Simulation summary

At the DFT (PBEsol) level, substitutional titanium on the silicon site in 4H-SiC (4H phase, silicon k position, uncharged) (remark: from a small supercell, whose images affect the defect strongly) shows a distance from Ti to C (the 3 nearest C) of 1.99 Å, a stretching force constant between Ti and C (the 3 nearest C) of 12.1 eV/Å², a distance from Ti to C (the 4th nearest C) of 2.02 Å and a stretching force constant between Ti and C (the 4th nearest C) of 10.7 eV/Å².